Calculated properties

- S (space group I4/mmm): optB88-vdW mean density of states in a window of roughly ±0.2 eV centred on E<sub>F</sub> 0.346 states/eV per atom, mean Fermi speed 8.334 10⁵ m/s
- Cu<sub>2</sub>MgCaAs<sub>2</sub> (space group P-3m1), same cell size and shape as CaMgCu<sub>2</sub>P<sub>2</sub>: HSE06 hybrid DFT mean density of states in a window of roughly ±0.2 eV centred on E<sub>F</sub> 0.026 states/eV per atom
- Pt2Mo-type Ni<sub>2</sub>V, biaxial ε<sub>∥</sub> = +3.6%, (001) plane: HSE06 hybrid DFT mean density of states in a window of roughly ±0.2 eV centred on E<sub>F</sub> 0.667 states/eV per atom, mean Fermi speed 4.603 10⁵ m/s, ΔE vs. the undeformed cell 34.93 meV per atom, half-trace of the in-plane stress tensor (compression negative) 13.35 GPa
- B2 InRh, (110) biaxial strain, ε<sub>∥</sub> = +1%, ε<sub>⊥</sub> = 0: DFT (PBEsol) mean density of states in a window of roughly ±0.2 eV centred on E<sub>F</sub> 0.618 states/eV per atom, mean Fermi speed 3.761 10⁵ m/s, ΔE vs. the undeformed cell 3.566 meV per atom, half-trace of the in-plane stress tensor (compression negative) 3.623 GPa
- AlCo<sub>2</sub>Ti (space group P4/mmm): HSE12 mean density of states in a window of roughly ±0.2 eV centred on E<sub>F</sub> 0.340 states/eV per atom, mean Fermi speed 4.749 10⁵ m/s
- NiCoMn<sub>5</sub> (space group R3m), biaxial ε<sub>∥</sub> = -2%, (0001) plane: r2SCAN+rVV10 mean density of states in a window of roughly ±0.2 eV centred on E<sub>F</sub> 1.305 states/eV per atom, ΔE vs. the undeformed cell 18.04 meV per atom, half-trace of the in-plane stress tensor (compression negative) -14.88 GPa
- Al<sub>4</sub>Au<sub>2</sub>PtPdCa<sub>2</sub> (space group Amm2): DFT (PBEsol) mean density of states in a window of roughly ±0.2 eV centred on E<sub>F</sub> 0.505 states/eV per atom
- Fe<sub>2</sub>Se<sub>3</sub> (space group R-3), same cell size and shape as Fe<sub>2</sub>S<sub>3</sub>: DFT (PBEsol) mean density of states in a window of roughly ±0.2 eV centred on E<sub>F</sub> 0.977 states/eV per atom
- CuAg<sub>9</sub> (space group Pmmm): rev-vdW-DF2 (remark: doubtful: the k-mesh, or the interpolation on it, may be too coarse) mean density of states in a window of roughly ±0.2 eV centred on E<sub>F</sub> 0.252 states/eV per atom
- Mo<sub>2</sub>La<sub>2</sub>C<sub>3</sub> (space group C2/m): LAK (remark: doubtful: the average over energy may be far from the value at the Fermi level itself, and can even change the other way) mean density of states in a window of roughly ±0.2 eV centred on E<sub>F</sub> 0.373 states/eV per atom
- MoSi2-type Ti2Pd (space group I4/mmm): r2SCAN meta-GGA mean density of states in a window of roughly ±0.2 eV centred on E<sub>F</sub> 0.590 states/eV per atom, mean Fermi speed 4.501 10⁵ m/s
- AlSnCo<sub>2</sub>Ir<sub>2</sub>Hf<sub>2</sub> (space group P-4m2): SCAN mean density of states in a window of roughly ±0.2 eV centred on E<sub>F</sub> 0.240 states/eV per atom, spin polarization around the Fermi energy 99.97 %, maximum local spin moment 1.489 Bohr magnetons
- NbHf<sub>2</sub>Se<sub>2</sub>Te<sub>4</sub> (space group P3m1), biaxial ε<sub>∥</sub> = +3%, (0001) plane: LDA+SOC mean density of states in a window of roughly ±0.2 eV centred on E<sub>F</sub> 0.448 states/eV per atom
- TiNb (space group Pmm2): HSE06 hybrid DFT (remark: doubtful: it relaxed to a cell whose proportions differ from the given one's by over 8%) mean density of states in a window of roughly ±0.2 eV centred on E<sub>F</sub> 0.998 states/eV per atom
- CuTaSi (space group P6<sub>3</sub>/mmc), same cell size and shape as HfCuSi: r2SCAN meta-GGA mean density of states in a window of roughly ±0.2 eV centred on E<sub>F</sub> 0.354 states/eV per atom, shear modulus (VRH average) 65.35 GPa, Hill-averaged Young's modulus 169.3 GPa, c<sub>11</sub> 232.2 GPa, c<sub>12</sub> 94.36 GPa, c<sub>13</sub> 109.3 GPa
- SrAu2Ga2 (space group P4/nmm), at 4 GPa: MS-PBEl mean density of states in a window of roughly ±0.2 eV centred on E<sub>F</sub> 0.411 states/eV per atom
- Ni<sub>5</sub>Si (space group P-62m), [11-20] axis strained uniaxially by +2.25%: r2SCAN meta-GGA mean density of states in a window of roughly ±0.2 eV centred on E<sub>F</sub> 1.212 states/eV per atom, ΔE vs. the undeformed cell 3.457 meV per atom, axial stress under uniaxial loading (tensile positive) 4.788 GPa
- Au<sub>2</sub>Ba (space group P6/mmm): r2SCAN meta-GGA mean density of states in a window of roughly ±0.2 eV centred on E<sub>F</sub> 0.290 states/eV per atom, shear modulus (VRH average) 18.19 GPa, Hill-averaged Young's modulus 48.77 GPa, c<sub>11</sub> 94.42 GPa, c<sub>12</sub> 64.72 GPa, c<sub>13</sub> 32.33 GPa
- CrMn<sub>7</sub> (space group I4/mmm): DFT (PBEsol) mean density of states in a window of roughly ±0.2 eV centred on E<sub>F</sub> 1.788 states/eV per atom, spin polarization around the Fermi energy 46.17 %, maximum local spin moment 1.541 Bohr magnetons
- Mo<sub>2</sub>TaSe<sub>4</sub>Te<sub>2</sub> (space group P3m1): SCAN+rVV10 mean density of states in a window of roughly ±0.2 eV centred on E<sub>F</sub> 0.504 states/eV per atom
- TaC<sub>2</sub> (space group P6/mmm), same cell size and shape as TaB<sub>2</sub>: DFT-LDA mean density of states in a window of roughly ±0.2 eV centred on E<sub>F</sub> 0.468 states/eV per atom, mean Fermi speed 8.010 10⁵ m/s
- Ni<sub>2</sub>PtSi<sub>4</sub> (space group R-3m): DFT (PBEsol) mean density of states in a window of roughly ±0.2 eV centred on E<sub>F</sub> 0.268 states/eV per atom, shear modulus (VRH average) 70.08 GPa, Hill-averaged Young's modulus 186.1 GPa, c<sub>11</sub> 257.1 GPa, c<sub>12</sub> 175.8 GPa, c<sub>13</sub> 92.77 GPa
- VN<sub>4</sub> (space group P-1): LDA+SOC (remark: not the ground state) mean density of states in a window of roughly ±0.2 eV centred on E<sub>F</sub> 0.436 states/eV per atom, maximum local spin moment 1.406 Bohr magnetons, maximum absolute local orbital moment 0.024 Bohr magnetons
- rock-salt LaS (space group Fm-3m), on the lattice of ThS: r2SCAN meta-GGA mean density of states in a window of roughly ±0.2 eV centred on E<sub>F</sub> 0.503 states/eV per atom, shear modulus (VRH average) 48.34 GPa, Hill-averaged Young's modulus 128.0 GPa, c<sub>11</sub> 292.0 GPa, c<sub>12</sub> 35.65 GPa, c<sub>44</sub> 21.64 GPa